Computed values

willemite-II silicon nitride, uniaxial [111] strain of +0.75% by HSE06@PBE -> calculated smallest direct gap 5.676 eV; vs observed: unstrained Si3N4 (γ, spinel, Fd-3m): band gap = 5.05 eV